Simulation summary

Q: What does PBEsol on r2SCAN geometries give for one impact of a neutral 5 eV Cl atom on rearranged amorphous Si3N4 with NH2 and NH groups (incident along the normal, aimed at a point 0.1 Å from the highest Si atom, on a line that passes 0.60 Å from H 0.7 Å above the top and 0.66 Å from N at the top, slab at 0 K, at the moment of the greatest force on the projectile) (remark: not checked against measurements; one trajectory, not a mean; a learned potential made the glass)?
A: The potential energy (relative to the slab at rest and the projectile far away) is 2.18 eV.

Task: estimate the r2SCAN result for one impact of a neutral 25 eV Ar atom on Si(111) with one chemisorbed chlorine atom on every atop site (along the normal, straight-in line passing 1.72 Å from Cl (z = +2.1 Å) and 1.72 Å from Si (z = 0), z from the top, slab at 0 K, when the projectile feels its largest force) (remark: not checked against measurements; one trajectory, not a mean).
Answer: potential energy (relative to the slab at rest and the projectile far away) 13.15 eV